DFT results

DFT (r2SCAN) predicts that HfTa₅C₅ in C2/m has a density of states within about 0.4 eV of the Fermi level of 0.306 states/eV per atom. BEEF-vdW predicts that Y at the Sr position in SrLa₂Ag in P4mm (sublattice concentration 1/8) has a density of states within about 0.4 eV of the Fermi level of 1.309 states/eV per atom. r2SCAN+SOC predicts that Bi at the Sn position in Cu₂Sn in P4/nmm (sublattice concentration 1/8) has a density of states within about 0.4 eV of the Fermi level of 0.310 states/eV per atom. DFT-PBEsol gives PtNi3 in Cmmm a density of states within about 0.4 eV of the Fermi level of 1.500 states/eV per atom, a spin polarisation near the Fermi level of -52.27 % and a largest spin moment on one atom of 0.722 μB. rVV10 predicts that a neutral Se vacancy (site 4 of 4) in Hf₂ZrSnSe₈ in P2/m (supercell of 24 atoms) has a density of states within about 0.4 eV of the Fermi level of 0.387 states/eV per atom. DFT-PBEsol predicts that Ta₂CrFe in Fm3̄m has a density of states within about 0.4 eV of the Fermi level of 0.690 states/eV per atom. HISS gives a neutral Ni-on-Pd antisite (next to 6 Ni and 6 Pd) in Pd₃Ni₂ in C2/c (supercell of 30 atoms) (remark: doubtful: the cells may be in different spin or electronic states, so their differences needn't come from the stated change) a density of states within about 0.4 eV of the Fermi level of 0.314 states/eV per atom, a spin polarisation near the Fermi level of -36.10 %, a net spin moment of the cell of 15.77 μB and a largest spin moment on one atom of 1.610 μB. DFT (r2SCAN) gives La₂Cu₃AuAs₄ in C222 a density of states within about 0.4 eV of the Fermi level of 0.203 states/eV per atom.